PBEsol on HSE06 bands with spin–orbit coupling gives MgTiIrAl (F-43m, No. 216) an electron mobility averaged over all directions at 300 K of 11.05 cm2/V·s, a mean electron mobility in the plane of strain at 300 K of 11.05 cm2/V·s, a mobility of electrons along the normal to the strained plane at T = 300 K of 11.05 cm2/V·s, a hole mobility μ<sub>h</sub> at 300 K (averaged over directions) of 73.30 cm2/V·s, an average μ<sub>h</sub> in the strain plane at 300 K of 73.30 cm2/V·s and a hole mobility perpendicular to the strained plane at 300 K of 73.30 cm2/V·s. r²SCAN0 predicts that MgBeH2F2 (C2) has a theoretical band gap of 7.9 eV. HSE06 gives Pt<sub>3</sub>S<sub>8</sub> (R-3, No. 148) a cell volume per atom of 18 A^3/atom. HISS predicts that CuFeSb (P4/nmm) has a theoretical band gap of 0.0 eV.